Simulation summary

| Formula | Case | Method | Remark | ν̃_harm of the band's lowest-wavenumber component [cm-1] | ν̃_harm of the band's highest-wavenumber component [cm-1] | ν̃_harm (E ⊥ surface) [cm-1] | Harmonic wavenumber for an electric field parallel to the surface [cm-1] |
|---|---|---|---|---|---|---|---|
| α-cristobalite SiO2(101) with 4.9 single silanols per nm² | band of the antisymmetric C-H stretch of CH3 bonded to Al (6 modes per cell) at the reacting site after the step O-SiMe3* + [AlMe2(OiPr)]2 → O-Al2Me3(OiPr)2* + SiMe4 (earlier: SiMe3(NMe2) binds at O-H and loses NMe2 as HNMe2), 1.6 nm² cell | r2SCAN+rVV10 | such values missed their lab check in r2SCAN+rVV10; the product may have lower forms | 3062 | 3095 | 3079 | 3068 |